Computed values

AlF3, recoiling Al atom, α-AlF3 structure, bonded to 6 F, 176-atom cell at 0 K, kicked along [-0.28 1 -0.72 -0.28], 24° from pointing at a bonded neighbour, on a line that passes 0.8 Å from the F atom 1.6 Å ahead, one trajectory after a recoil of 74 eV; r2SCAN molecular dynamics; number of aluminum vacancies remaining: 1; number of fluorine vacancies remaining: 1; total number of atoms left in interstitial, off-lattice or antisite positions: 6; number of same-species replacements: 3; final displacement of the primary knock-on atom: 3.6 angstrom